Calculations on La8Zn (110) (space group I4/mmm, No. 139) (film thickness 7.5 Å) with vdW-DF yield a work function φ of 2.0 eV.